| Crystal | Case | Method | Remark | Result |
|---|---|---|---|---|
| gaseous Rh(NH2)F5 | - | ωB97X-D3(BJ) | spin-contaminated | dipole moment 7.06 D |
| gaseous Mo(CH2CHCH2)4 | - | ωB97X-D3(BJ) | - | dipole moment 0.01 D |
| gaseous Y(HCOO)Cl2 | - | ωB97X-D3(BJ) | - | dipole moment 3.21 D |
| gaseous WF3I3 | - | ωB97X-D3(BJ) | - | dipole moment 1.47 D |
| gaseous Mo(NH2)2I4 | - | ωB97X-D3(BJ) | - | dipole moment 4.17 D |
| gaseous Sn(OH)2 | - | ωB97X-D3(BJ) | - | dipole moment 2.57 D |
| gaseous RhH(EtCp)(SH) | - | ωB97X-D3(BJ) | - | dipole moment 4.21 D |
| gaseous Al(acac)3 | from the crystal with space group P21/c, 12 formula units per primitive cell | rev-vdW-DF2 | - | dipole moment 0.01 D; d_avg(Al–O) 1.895 Å |
| gaseous RuH(OH)Cl2(CO)2 | - | ωB97X-D3(BJ) | - | dipole moment 3.80 D |
| gaseous SiH2(N(CH3)2)(SCH3) | - | ωB97X-D3(BJ) | - | dipole moment 2.35 D |
| gaseous GaCl2F | - | ωB97X-D3(BJ) | - | dipole moment 0.81 D |
| gaseous Ni(CH3N(CH3)NH)Cp | - | ωB97X-D3(BJ) | - | dipole moment 3.88 D |
| gaseous Cu(SiHCl2)(dmap) | dmap: 1-dimethylamino-2-propoxide | ωB97X-D3(BJ) | - | dipole moment 4.91 D |
| gaseous Ir(CH2CHCHCH2)(NH2NH) | - | ωB97X-D3(BJ) | - | dipole moment 2.82 D |
| gaseous Sn(C10H20NO3)(OtBu) (C10H20NO3 has SMILES CC(C)([O-])CN(CC[O-])CC(C)(C)[O-]) | from the crystal with space group P21/c, 8 formula units per primitive cell | rev-vdW-DF2 | - | dipole moment 5.96 D; d_avg(Sn–O) 2.013 Å; d_avg(Sn–N) 2.401 Å |
| gaseous Mo(OOSi(OSiH3)3)(OH)F4 | - | ωB97X-D3(BJ) | - | dipole moment 2.33 D |